DFT results

Task: estimate the r²SCAN result for tetragonal Cs₅Au₄I (space group No. 123).
Answer: E_hull 13 meV per atom, cohesive energy 2.47 eV/atom, density 6.38 g/cm3 and heat of formation with spin-orbit effects included -0.584 eV/atom

Task: estimate the r²SCAN result for orthorhombic Ca₃Si₄ (space group No. 71).
Answer: bulk elastic modulus 61 GPa

Q: What does r²SCAN+rVV10 give for OsSe2Br12 (space group C2/m)?
A: The conduction-band effective mass is 9.50 m_0.

Q: What does r²SCAN give for tetragonal KZn₂AcF₈ (space group No. 82)?
A: The volume is 16 Å³/atom.